First-principles data

## MnPt2 (space group No. 71)
r2SCAN results
remark: not the ground state
average DOS within approximately ±0.2 eV of the Fermi level: 0.928 states/eV per atom
average Fermi velocity: 3.800 10⁵ m/s
spin polarization around the Fermi energy: 25.89 %
maximum spin magnetic moment on a single atom: 4.078 Bohr magnetons

## Ba2Ag (space group No. 139)
BLYP results
remark: doubtful: it relaxed to a cell whose proportions differ from the given one's by over 8%
average DOS within approximately ±0.2 eV of the Fermi level: 0.945 states/eV per atom
average Fermi velocity: 4.048 10⁵ m/s
Hill shear modulus: 9.51 GPa
Hill Young's modulus EH: 24.97 GPa
elastic tensor component C11: 36.89 GPa
elastic tensor component C12: 15.45 GPa

## Cd2SnPbGe2P2As2 (space group No. 1)
r2SCAN-L results
average DOS within approximately ±0.2 eV of the Fermi level: 0.069 states/eV per atom

## MgLaNi2As2 (space group No. 164)
BLYP results
average DOS within approximately ±0.2 eV of the Fermi level: 0.600 states/eV per atom

## ZrC (zirconium carbide) (space group No. 191)
PBEsol results
average DOS within approximately ±0.2 eV of the Fermi level: 0.468 states/eV per atom

## Sr2RuRhFe2Si4 (space group No. 21)
LDA results
average DOS within approximately ±0.2 eV of the Fermi level: 0.615 states/eV per atom

## Ti4O (space group No. 221), with the lattice vectors of Zr4O
PBEsol results
average DOS within approximately ±0.2 eV of the Fermi level: 1.074 states/eV per atom

## NiCo2Sn2 (space group No. 187)
HSE12 results
remark: not the ground state
average DOS within approximately ±0.2 eV of the Fermi level: 0.240 states/eV per atom
spin polarization around the Fermi energy: -29.55 %
maximum spin magnetic moment on a single atom: 1.978 Bohr magnetons

## Nb2Ru (space group No. 164), at 2 GPa
HSE06 results
average DOS within approximately ±0.2 eV of the Fermi level: 0.317 states/eV per atom

## BaPtGa2 (space group No. 166)
vdW-DF3-opt2 results
average DOS within approximately ±0.2 eV of the Fermi level: 0.811 states/eV per atom
average Fermi velocity: 4.461 10⁵ m/s

## Al4N3P (space group No. 156), at 3 GPa
r2SCAN+rVV10 results
average DOS within approximately ±0.2 eV of the Fermi level: 0.036 states/eV per atom

## Li3Zn (space group No. 225)
WC results
average DOS within approximately ±0.2 eV of the Fermi level: 0.460 states/eV per atom
average Fermi velocity: 7.379 10⁵ m/s

## MoAs2 (molybdenum diarsenide) (space group No. 12), at 10 GPa
LDA results
average DOS within approximately ±0.2 eV of the Fermi level: 0.324 states/eV per atom

## AlNi (space group No. 166)
PBEsol+SOC results
average DOS within approximately ±0.2 eV of the Fermi level: 0.402 states/eV per atom

## YMn2Ga2C (space group P4/mmm)
r2SCAN results
average DOS within approximately ±0.2 eV of the Fermi level: 0.358 states/eV per atom
spin polarization around the Fermi energy: 37.10 %
maximum spin magnetic moment on a single atom: 2.843 Bohr magnetons

## Mg2NiGa3 (space group No. 25), with the lattice vectors of Mg2PdGa3
HSE06 results
remark: doubtful: the k-mesh, or the interpolation on it, may be too coarse
average DOS within approximately ±0.2 eV of the Fermi level: 0.346 states/eV per atom

## La4RuCu (space group No. 65)
PBEsol results
average DOS within approximately ±0.2 eV of the Fermi level: 1.178 states/eV per atom
Drude ħω_p (rms average over x, y and z): 2.931 eV
ρ0λ averaged over transport directions: 17.01 10⁻¹⁶ Ω m²

## TiTaNbRh (space group No. 216)
HSE06 results
average DOS within approximately ±0.2 eV of the Fermi level: 0.849 states/eV per atom

## Cu5Ga (space group No. 65), +2% biaxial strain in (001), no Poisson relaxation
rVV10 results
average DOS within approximately ±0.2 eV of the Fermi level: 0.319 states/eV per atom

## TaPt2Se4Te2 (space group No. 12)
optPBE-vdW results
average DOS within approximately ±0.2 eV of the Fermi level: 0.751 states/eV per atom

## TiZrTaSe6 (space group P3m1), +0.75% biaxial strain in the (0001) plane
r2SCAN+rVV10 results
average DOS within approximately ±0.2 eV of the Fermi level: 0.369 states/eV per atom
ΔE vs. the undeformed cell: 1.130 meV atom⁻¹
direction-averaged in-plane stress σip (positive for tension): 1.053 GPa

## gray antimony (Sb), +1% (11-20) biaxial strain
PBEsol+SOC results
remark: doubtful: the k-mesh, or the interpolation on it, may be too coarse
average DOS within approximately ±0.2 eV of the Fermi level: 0.068 states/eV per atom

## Hf3MoN4 (space group No. 25)
PBEsol results
average DOS within approximately ±0.2 eV of the Fermi level: 0.379 states/eV per atom
Hill shear modulus: 163.9 GPa
Hill Young's modulus EH: 414.8 GPa
VRH Poisson's ratio: 0.265
longitudinal wave velocity of the polycrystalline aggregate: 6.280 km s⁻¹
S-wave velocity of the polycrystalline material: 3.549 km s⁻¹

## isoferroplatinum (FePt3)
WC results
remark: not the ground state
average DOS within approximately ±0.2 eV of the Fermi level: 1.154 states/eV per atom
average Fermi velocity: 3.033 10⁵ m/s
spin polarization around the Fermi energy: -39.45 %
maximum spin magnetic moment on a single atom: 3.157 Bohr magnetons
lab value: ordered moment = 3.3 μB (Cu3Au type, for Fe, 0 K, saturation moment)